Computed values

When Ta at the Σ17 (410)[001] symmetric tilt CSL boundary in fcc Cu (sitting substitutionally on Cu positions, solute excess counted as 3.79 solute atoms per nm²) is calculated with DFT-r2SCAN, the min. Ta-Cu interatomic distance, d_min is 2.65 Å, the Bader charge on the tantalum solute is 1.31 e and the solute-induced expansion normal to the boundary (relative to the clean boundary) is 0.05 Å.